According to HSE06-D3(BJ) on r2SCAN+rVV10 geometries, one H2 molecule on free-standing graphene with a divacancy whose 4 rim atoms are replaced by N (remark: r2SCAN+rVV10 missed its lab check on the few such cases measured; one such state, which may not be the lowest) has an energy relative to the free gas (dissociated and chemisorbed) of -3.23 eV.